Computed values

* LaCuGa2Si (lanthanum copper gallium silicide) [Imm2, no. 44]: DFT-r2SCAN nearest neighbours (Ga–Si) 2.45 Å, nearest neighbours (Cu–Si) 2.46 Å, nearest neighbours (Ga–Ga) 2.50 Å, nearest neighbours (La–Ga) 3.26 Å
* YAu2(SO4)4 [C2/m]: DFT-r2SCAN elastic constant (C44) 26.8 GPa, elastic constant (C55) 20.7 GPa, elastic constant (C66) 20.8 GPa, elastic constant (C15) 15.2 GPa, elastic constant (C25) 11.7 GPa, elastic constant (C35) 13.0 GPa